Calculated properties

| Formula | Case | Method | d(P–Ge) at the TS (bond formed) [Å] | d(Si–Ge) at the TS (bond formed) [Å] | Transition-state interatomic distance of the P–Si bond broken in the reaction [Å] | Lower bound on ν‡ (imaginary mode, absolute value) [1/cm] |
|---|---|---|---|---|---|---|
| 2×1-reconstructed Ge(001), otherwise H-terminated | reaction P(SiH3)3(g) → P(SiH3)2* + SiH3* (dissociative adsorption) at the two atoms of one dimer (bare Ge and bare Ge), 2.56 nm² surface cell | r2SCAN+rVV10 | 2.34 | 2.76 | 2.47 | 179 |